Calculated properties

Zn<sub>2</sub>HgTeO<sub>6</sub> (No. 15) | r2SCAN meta-GGA | nearest neighbours (Te–O) 1.92 Å | nearest neighbours (Zn–O) 1.93 Å | nearest neighbours (Hg–O) 2.21 Å
ScZr6In (P-6m2) | r2SCAN meta-GGA | nearest neighbours (Zr–Zr) 3.13 Å | nearest neighbours (Zr–In) 3.16 Å | nearest neighbours (Sc–Zr) 3.17 Å
BiFe2ScO6 (R3) | r2SCAN+U | nearest neighbours (Fe–O) 1.95 Å | nearest neighbours (Sc–O) 2.14 Å | nearest neighbours (Bi–O) 2.34 Å
Sn<sub>8</sub>PdY<sub>4</sub> (No. 25) | r2SCAN meta-GGA | nearest neighbours (Pd–Sn) 2.56 Å | nearest neighbours (Sn–Sn) 2.89 Å | nearest neighbours (Y–Sn) 3.15 Å
MnAcCsTe<sub>3</sub> (No. 11) | r2SCAN+rVV10 | nearest neighbours (Mn–Te) 2.70 Å | nearest neighbours (Ac–Te) 3.29 Å | nearest neighbours (Cs–Te) 3.83 Å
AgAu2GeSe4 (#23) | r2SCAN+rVV10 | nearest neighbours (Ge–Se) 2.39 Å | nearest neighbours (Au–Se) 2.44 Å | nearest neighbours (Ag–Se) 2.65 Å
La<sub>6</sub>Sb<sub>5</sub>Se (No. 12) | r2SCAN+rVV10 | nearest neighbours (La–Se) 3.19 Å | nearest neighbours (La–Sb) 3.23 Å
InBa<sub>2</sub>Sb<sub>2</sub> (No. 36) | r2SCAN+rVV10 | nearest neighbours (In–Sb) 2.94 Å | nearest neighbours (Ba–Sb) 3.48 Å